Computed values

Compound & System & Theory & Hirshfeld charge on the Ir in the product [e] \\
\hline
formation of IrH(C$_{2}$H$_{5}$)I(PF$_{3}$)$_{3}$ from IrH(PF$_{3}$)$_{3}$ and CH$_{3}$CH$_{2}$I by gas-phase oxidative addition & - & ωB97X-D3(BJ) & -0.08 \\
gas-phase oxidative addition of HI to the iridium complex Ir(hfac)(CO), yielding IrH(hfac)I(CO) & hfac: hexafluoroacetylacetonate & ωB97X-D3(BJ) & 0.24 \\